N4NbTaV2 in P-6m2, hexagonal, point defect C_N (next to 3 Ta and 3 V), 1 in 16 / HSE06 hybrid DFT / density of states within about 0.4 eV of the Fermi energy: 0.229 states/eV per atom
CaMg4Sn3 in P4/mmm, tetragonal, neutral point defect V_Mg, 32-atom cell / BEEF-vdW / density of states within about 0.4 eV of the Fermi energy: 0.249 states/eV per atom
Ca2Ir3RuSi4 in P-4m2, tetragonal, neutral point defect Ru_i, 40-atom cell / TASK / density of states within about 0.4 eV of the Fermi energy: 0.350 states/eV per atom
Al4NiPtRu2 in R-3m, rhombohedral, neutral point defect H_i, 32-atom cell / SG4 / density of states within about 0.4 eV of the Fermi energy: 0.386 states/eV per atom
CLu4O3 in Pm-3m, cubic / GGA-PBEsol / density of states within about 0.4 eV of the Fermi energy: 0.257 states/eV per atom
NiRu2Sc3 in P4/mmm, tetragonal, neutral point defect Sc_Ru, 24-atom cell / r2SCAN+SOC (remark: doubtful) / density of states within about 0.4 eV of the Fermi energy: 0.468 states/eV per atom
Ga4NAs3 in Amm2, neutral Li interstitial, 32-atom cell / HSE12s / density of states within about 0.4 eV of the Fermi energy: 0.076 states/eV per atom
AgCu4Sn in F-43m, cubic, neutral point defect V_Cu, 24-atom cell / DFT-LDA / density of states within about 0.4 eV of the Fermi energy: 0.383 states/eV per atom
LaNi9In2 in P4/mbm / GGA-PBEsol / density of states within about 0.4 eV of the Fermi energy: 1.281 states/eV per atom / spin polarization near the Fermi level: -12.39 % / maximum site-projected spin moment: 0.160 μB
1T-titanium(IV) selenide / r2SCAN meta-GGA / density of states within about 0.4 eV of the Fermi energy: 0.290 states/eV per atom
Ag5Al4Cu in Pm, monoclinic / BEEF-vdW / density of states within about 0.4 eV of the Fermi energy: 0.244 states/eV per atom
Ti3Si in Pm-3n / LDA (VWN) / density of states within about 0.4 eV of the Fermi energy: 1.451 states/eV per atom
Mn2Pd9Al in P4/mmm, neutral Pd vacancy (site 3 of 4), 48-atom cell / N12 / density of states within about 0.4 eV of the Fermi energy: 0.846 states/eV per atom / spin polarization near the Fermi level: 4.73 % / total spin magnetic moment of the cell: 34.36 μB / maximum site-projected spin moment: 3.735 μB
Ba9In4N in P-1, triclinic, point defect Bi_In, 1 in 8 / GGA-PBEsol / density of states within about 0.4 eV of the Fermi energy: 0.922 states/eV per atom
AsCr3Cu2S8 in R-3m, rhombohedral / GGA-PBEsol / density of states within about 0.4 eV of the Fermi energy: 0.399 states/eV per atom / spin polarization near the Fermi level: 63.08 % / maximum site-projected spin moment: 2.434 μB
Sr5Ga2Sb in Fmmm, neutral Sb-on-Ga antisite, 32-atom cell / r2SCAN meta-GGA / density of states within about 0.4 eV of the Fermi energy: 0.726 states/eV per atom
AuCZr3 in Cmcm, orthorhombic / r2SCAN meta-GGA / density of states within about 0.4 eV of the Fermi energy: 0.605 states/eV per atom
BaGeIr in P2_13, cubic / DFT-LDA / density of states within about 0.4 eV of the Fermi energy: 0.631 states/eV per atom
arsenic(II) sulfide in C2/m, monoclinic, neutral point defect F_i, 36-atom cell / OFR2 / density of states within about 0.4 eV of the Fermi energy: 0.106 states/eV per atom
Al3Ge2Mg3Pt in P-62m, hexagonal, point defect Si_Ge, 1 in 6 / MS-PBEl (remark: doubtful) / density of states within about 0.4 eV of the Fermi energy: 0.234 states/eV per atom
Ga4NiSr2Zn3 in C222, orthorhombic, point defect Pb_Ga (site 1 of 3), 1 in 12 / r2SCAN+SOC / density of states within about 0.4 eV of the Fermi energy: 0.447 states/eV per atom
Ag2Au10La in P-1, triclinic / GGA-PBEsol / density of states within about 0.4 eV of the Fermi energy: 0.299 states/eV per atom
La5SnGe2 in Fmmm, neutral O interstitial, 32-atom cell / DFT-LDA / density of states within about 0.4 eV of the Fermi energy: 0.978 states/eV per atom
MgCrO3 in R-3, Ga substituting for Cr, 1 in 8 / r2SCAN meta-GGA / density of states within about 0.4 eV of the Fermi energy: 0.257 states/eV per atom / spin polarization near the Fermi level: 100 % / total spin magnetic moment of the cell: 13 μB / maximum site-projected spin moment: 1.723 μB